First-principles data

Formula; Space group; Case; Functional; Remark; Result
MIM structure with a monoclinic HfO₂(010) dielectric, TiN(001) electrodes and 7.5 × 10¹⁴ cm⁻² of excess O; -; "added F atom (bonded to 3 Ti at 2.04 to 2.47 Å and 1 Hf at 2.69 Å; 0.6 Å outside the electrode's outer plane) at interstitial F (0.6 Å outside the electrode's outer plane) in a stack"; LAK ΔSCF on r²SCAN geometries; "atoms' shifts narrowly missed their lab check; one small model of the interface; includes a wider rearrangement of the stack; atoms move off their sites; the oxide's binding energies are probably too high"; F 1s core-electron binding energy (CEBE) from the Fermi level, with one-line calibration to experiment 685.28 eV
reaction MoH2Cp2* + H* → MoH2(Cp)* + CpH* on Mo(110); -; -; RPBE//rev-vdW-DF2; "an adsorbate's ring lies on the surface, and has nearly left its metal; the saddle is only one stage's, and another may be higher; the barrier may be far too high, as the path may not begin at the reactant's lowest pose; DFT didn't follow the whole path"; ΔE‡ from the separately adsorbed reactants 0.86 eV
reaction of Mo(C₆H₆)₂(g) with 2 SiH₂I₂(g) to give MoSi₂(s), C₆H₆(g), 3 C₂H₂(g) and 4 HI(g); -; -; RPBE//rev-vdW-DF2; this method missed its lab check, putting depositions too far uphill; "electronic energy of reaction 5.83 eV; ΔrG at 200 °C, pi = 1 bar for every gas 1.86 eV; ΔrG at 300 °C, pi = 1 bar for every gas 1.12 eV; ΔrG at 400 °C, pi = 1 bar for every gas 0.38 eV"
crystalline Si₃Ge (P-4m2) with 7.5×10²⁰ cm⁻³ of Ti impurities at 2.08% Si-site occupancy; -; ordered alloy, periodic array of neutral dopants, site beside 2 Si and 2 Ge, at the undoped r2SCAN lattice, no spin-orbit coupling; HSE06 on r²SCAN geometries; not checked against measurements; "doped-to-undoped conduction band velocity ratio at the filling level for one electron per dopant, corrected for supercell band folding 0.73; fraction of spectral weight remaining in the unfolded conduction band at the one-electron-per-dopant filling level 61 %; Ti-projected weight of the conduction band at the EF expected for one electron per dopant 41 %; replaced-atom character of the undoped conduction band at the energy corresponding to a filling of one electron per dopant 1.5 %"
hafnon (hafnium silicate); -; complex formed by a vacancy on the silicon sublattice and a phosphorus-for-silicon substitution, q = -3, point group C1; PBEsol at r²SCAN's lattice; the structure may be metastable in r2SCAN; mean P–O distance (defect P to 4 O neighbours) 1.544 angstrom
wurtzite AlN; P63mc; C on N's site next to Zn on Al's site, in its lowest form at each charge; r2SCAN; "the pair may not be bound; not checked against measurements"; "E(−1/−2) - E_VBM 2.48 eV; pressure derivative of the (-1/-2) level position above the valence-band maximum 8 meV/GPa; pressure coefficient of the (-1/-2) transition level relative to the conduction band, as depth below the CBM 34 meV/GPa"
amorphous oxide of Ga and Zn in the atomic ratio 1:1; -; "O atom (bonded to 2 Ga and 1 Zn; 3.21 Å from the defect) at an O vacancy holding one H (charge -1; as H on metal; the missing O was bonded to 2 Ga and 2 Zn; nearest metals Ga at 1.1 Å, Ga at 1.7 Å, Zn at 2.3 Å, Zn at 2.4 Å and Zn at 3.5 Å)"; HSE06 on r²SCAN geometries; "such values missed their lab check; a learned potential made the glass; metals trap two of the electrons"; ¹⁷O QCC (C_Q) 5.86 MHz
clean Co(0001); -; ordered monolayer of the thiol C12H10S (R-SH → RS* + ½ H2, R = biphenyl-4-yl), Γ = 4.76 molecules nm⁻², 2/cell; rev-vdW-DF2; "this kind of calculation missed its lab check; such changes were mostly too negative"; Φ_coated − Φ_uncoated -1.84 eV
layered hexagonal (held flat) AlN with Zn on 25% of the cation sites and Mo on 8.33% of the cation sites; -; stress-free, one quasi-random Al32Zn12Mo4N48 cell; HSE06 on r²SCAN+rVV10 geometries; "not checked against measurements; an electronic state is unsure"; "valence band offset relative to the wurtzite phase (anion-aligned) -0.01 eV; CBM relative to wurtzite CBM (aligned at the anions) -0.25 eV"
carbon on the oxygen site with added hydrogen near the interface of a-HfO₂ on a-InGa₃Zn₂O₈; -; at a depth of 0.1 Å in amorphous HfO₂ from interface 1; r2SCAN; "one site in one model; one charge is only metastable; includes a wider rearrangement of the stack; its depth differs with its charge; the same calculation in HSE06 missed its lab check"; "ε(+5/+4) − E_VBM, a-InGa₃Zn₂O₈ 3.31 eV; ε(+1/0) − E_VBM, a-InGa₃Zn₂O₈ 3.43 eV; ε(+1/-1) − E_VBM, a-InGa₃Zn₂O₈ 2.78 eV"
amorphous-phase Ga₂O₃; -; "O atom (bonded to 3 Ga; 3.39 Å from the defect) at an O vacancy holding one H (charge -1; as H on metal; the missing O was bonded to 3 Ga; nearest metals Ga at 1.4 Å, Ga at 1.7 Å, Ga at 2.1 Å, Ga at 3.1 Å and Ga at 3.5 Å)"; LAK on r²SCAN geometries; "such values missed their lab check; a learned potential made the glass; metals trap two of the electrons"; ¹⁷O QCC (C_Q) 3.53 MHz
V₂AlC (vanadium aluminum carbide); P6₃/mmc; vacancy-assisted tin migration, substituting for Al, as a complex with a vacant Al site; RPBE on r²SCAN geometries; "the same calculation in r2SCAN missed its lab check; diffusion in real samples may be far faster"; Q with thermal equilibrium vacancies (relative to bulk Al) 3.09 eV
interstitially dissolved C in the subsurface region of NiSi(010) terminated by Ni and Si; -; b<a<c axes, C at 1.7 atoms per nm², lowest-energy site in the 0–2.15 Å depth range; rev-vdW-DF2; a host atom moved far off its site; "C height above the topmost atoms of the clean surface -0.24 angstrom; minimum C–Si interatomic distance 1.85 angstrom; minimum C–Ni interatomic distance 1.95 angstrom; Bader effective charge of C -1.30 e"
amorphous oxide of Ga and Zn in the atomic ratio 2:1; -; Ga atom (bonded to 5 O at 1.90 to 2.10 Å), quenched structure 6, no defects; LAK on r²SCAN geometries; "such values missed their lab check; a learned potential made the glass"; ⁷¹Ga quadrupole coupling C_Q (eQV_zz/h) -6.7 MHz
ZrC; Fm-3m; interstitial W; r2SCAN; not checked against measurements; heat of solution of W from bulk tungsten 8.52 eV
amorphous oxide of In and Ga in the atomic ratio 1:1; -; "Ga atom (bonded to 4 O; 3.64 Å from the defect) at an O vacancy holding two H (charge 0; as two H on metals; the missing O was bonded to 3 Ga; nearest metals Ga at 1.6 Å, Ga at 2.1 Å, Ga at 2.4 Å, In at 3.3 Å and Ga at 3.4 Å)"; HSE06 on r²SCAN geometries; "such values missed their lab check; a learned potential made the glass; includes a lasting rearrangement of the glass"; ⁷¹Ga quadrupole coupling C_Q (eQV_zz/h) 17.2 MHz
P63mc ZnO containing 1.2×10²¹ cm⁻³ of Re_Zn substitutional defects (2.78% of Zn sites); -; dopants neutral and periodically arranged, cell fixed at undoped r2SCAN, Wyckoff site symmetry 1, no SOC; HSE06 on r²SCAN geometries; "not checked against measurements; another form is close in energy, and other methods may prefer it"; "calculated average position of the spin-minority impurity-derived gap band with respect to the valence band top 1.98 eV; calculated low-energy edge of the spin-minority impurity band (IB) in the forbidden gap, measured from the VB top 1.64 eV; calculated upper edge of the minority-spin impurity band in the gap, measured from the valence band maximum 2.11 eV; percentage occupancy of the spin-down (minority) impurity band in the gap 100 %; in-gap IB weight on Re (minority spin, ↓) 30 %; contribution from the neighbours of Re to the impurity band in the band gap (minority spin) 17 %"
extra Ni atom in H-free amorphous silicon oxycarbide with 9% C; -; charge q = 0, average of all cells; PBEsol on r²SCAN geometries; "not checked against measurements; the glass is a bond-switching model"; effective migration barrier over 10 Å, measured from the lowest site 2.01 eV
bare C54-phase TiSi₂(001); -; "surface Ti atom (bonded to 8 Si, and to Cl and W of the adsorbate; level with the adsorbate-free surface's top heavy atom; one of 2 alike) beside reacted WCl5 (split into Cl4W (on Si and Ti) and Cl (on Ti)), adsorption density 0.64 nm⁻²"; RPBE ΔSCF on r²SCAN+rVV10 geometries; "its lab check passed, but had no case like this; the thin slab distorts; the surface is metastable, as it has a lower form; other products may be lower"; EB(Ti 2p3/2) − EB(substrate Ti 2p3/2) 0.63 eV
gas-phase dissociative electron attachment e⁻ + GeMe3(NCO) → GeMe3⁻ + NCO; -; -; CCSD(T)//ωB97X-D3(BJ); not checked against measurements; Eth (thermochemical, 0 K) 3.36 eV
amorphous InGaZnO₄ quenched at 3 K/ps; -; "H atom (neighbours In at 1.77 Å (which has 3 O), Ga at 1.94 Å (4 O); nearest O at 2.30 and 2.65 Å) at an O vacancy with one H 2.5 Å away (charge 0; as H on metal; the missing O was bonded to 3 In; the metals nearest to the vacant site are In at 2.1 Å, In at 2.1 Å, In at 2.2 Å, Zn at 2.9 Å and Ga at 3.5 Å)"; r2SCAN; "not checked against measurements; a learned potential made the glass; it may ionize in a larger cell; this form is never the stable one in HSE06"; "isotropic hyperfine coupling a_iso(¹H) 111 MHz; principal ¹H hyperfine coupling constant of least magnitude 109 MHz; middle eigenvalue of the ¹H hyperfine matrix (ordered by magnitude) 110 MHz; largest-magnitude principal value of the ¹H hyperfine tensor 114 MHz"
the gas-phase ligand exchange RhCl3 + In(CH3)3 → Rh(CH3)Cl2 + In(CH3)2Cl; -; -; ωB97X-D3(BJ); a ground state's spin is unsure; "TS entropy at 298 K and 1 bar relative to the separated reactants, singlet path -199.4 J/(mol K); zero-point part of the transition-state enthalpy, singlet route, relative to infinitely separated reactants 9.3 kJ mol⁻¹"
surface reaction Si₂Cl₆(a) → 2 SiCl₃(a) on Si-terminated TaSi₂ (101̄2) precovered with 15.7 F per square nanometre; -; slab area 1.53 × 10⁻¹⁴ cm² per cell; RPBE//rev-vdW-DF2; "the layer has a lower arrangement that the search missed; the barrier may be far too high, as the path may not begin at the reactant's lowest pose; the surface itself rearranges; counts from the reactant's rearranged layer; the top may be too high, as its layer is in a higher form than the reactant's; the search may have missed a lower arrangement of the layer; may include a further rebuilding of the surface; further bonds break past the saddle"; "Ea,app (from the gas-phase reactant) 5.62 eV; TS energy shift, covered minus clean surface, gas-referenced 3.96 eV"
wurtzite ZnO(101̄0) fluorinated to 11.9 F/nm²; -; "surface Zn atom (bonded to F and 2 O, and to Cl of the adsorbate; 1.0 Å below the adsorbate-free surface's top heavy atom) beside reacted BCl3 (split into BCl2 (on O) and Cl (on Zn)), adsorption density 0.75 nm⁻²"; r²SCAN on r²SCAN+rVV10 geometries; "the surface is metastable, as it has a lower form; other products may be lower"; "initial-state Bader charge of Zn (no core hole) 1.30 e; Bader charge on core-ionised Zn, counting the hole's positive charge 1.87 e"
WF6 adsorbed on GaN(0001), with three Cl for every four top Ga atoms; -; coverage 0.95 per nm², intact; r²SCAN+rVV10; the slab has an unscreened polarization field; "surface distortion energy 0.00 eV; deformation energy of the adsorbate 0.00 eV; adsorbate-slab interaction energy, excluding deformation energies -0.26 eV; E_ads,nl (nonlocal dispersion part of the adsorption energy) -0.20 eV"
cubic cadmium telluride; -; complex formed by an indium-for-cadmium substitution and an arsenic-for-tellurium substitution, charge 0, atom: As with 1 In at 2.59 Å and 3 Cd at 2.62 to 2.63 Å, part of the defect; r²SCAN ΔSCF; such values missed their lab check; "As 3d core-level binding energy shift relative to substitutional As on the Te site in charge state -1 0.66 eV; initial-state As 3d binding-energy shift with respect to the As_Te defect with charge -1 0.67 eV; As 3d XPS shift due to final-state effects (referenced to arsenic substituting for tellurium in the -1 charge state) -0.01 eV"
TiSi; Pnma; interstitial H next to a vacancy of Ti; r2SCAN; -; "Ω_rel (supercell size: 192 sites) -1.2 Å^3; nearest defect atom–Ti distance 1.94 angstrom; H–vacancy-centre distance 1.97 angstrom; Bader charge of the H defect atom -0.48 e"
α-cristobalite SiO2(101) with 4.9 single silanols per nm²; -; etch step (*CH2)SiF(CH3)2 + HCl(g) → *CH3 + SiClF(CH3)2(g) (HCl breaking the last Si-C back bond), 1.63 nm² cell; HSE06-D3(BJ)//r²SCAN+rVV10; -; "calculated E_gap (thin slab, incl. surface states, before reaction) 7.31 eV; HOMO level of the slab before the etch step (E_vac = 0) -8.31 eV; slab LUMO energy vs. vacuum before the reaction step -1.00 eV; calculated thin-slab energy gap at the reaction saddle point, taking surface states into account 6.56 eV; calculated band gap Eg of the thin slab after reaction (surface states included, any gas-phase product removed) 7.56 eV; E_HOMO − E_vac of the slab (after the step, any gaseous product desorbed) -8.83 eV"
β-Si₃N₄(0001) covered with NH₂ (6.0 nm⁻²) and NH (6.0 nm⁻²); -; band of the scissor of NH2 bonded to Si (one mode per cell) at the reacting site before the step N-H* + SiHCl3 → N-SiHCl2* + HCl, computational cell 1.5 nm² in area; r²SCAN+rVV10; not checked against measurements; absolute IR intensity A per cell (E-field perpendicular to the surface) 30 km/mol
baddeleyite-type hafnium oxide; -; complex formed by lithium in an interstitial position and a magnesium-for-hafnium substitution, charge 0, spin 1/2, about C1 symmetry, nucleus: O with 3 Hf at 2.03 to 2.15 Å, 2.83 Å from the atom with the most spin; r²SCAN on HSE06 geometries; this charge is never the stable one; "¹⁷O NQCC -1.07 MHz; ∫(ρ↑ − ρ↓) dV over the atom's Voronoi cell 0.050 electrons"
the gas-phase protolysis Al(CH3CH(CH3)O)(CH3)2 + HBr → Al(CH3CH(CH3)O)(CH3)Br + CH4; -; -; transition-state theory with Eckart tunneling on ωB97M-V//ωB97X-D3(BJ); this method missed its lab check on rates; "log10 of the high-pressure-limit rate constant (cm³ molecule⁻¹ s⁻¹) at 100 °C -15.6; log10 of the high-pressure-limit rate constant (cm³ molecule⁻¹ s⁻¹) at 200 °C -15.2; log10 of the high-pressure-limit rate constant (cm³ molecule⁻¹ s⁻¹) at 300 °C -14.9; log10 of the high-pressure-limit rate constant (cm³ molecule⁻¹ s⁻¹) at 400 °C -14.7"
reaction HfH(NH2)(Cp)* → Hf(NH2)(Cp)* + H* on Hf/N-terminated HfN(100); -; -; harmonic transition-state theory on r²SCAN+rVV10//rev-vdW-DF2; the same calculation in rev-vdW-DF2 missed its lab check on barriers; "log10 of the forward rate coefficient in s⁻¹ at 200 °C 2.8; log10 of the forward rate coefficient in s⁻¹ at 300 °C 4.6; log10 of the forward rate coefficient in s⁻¹ at 400 °C 5.9; log10 of the backward rate constant in site⁻¹ s⁻¹ at 300 °C and unit coverages 8.5"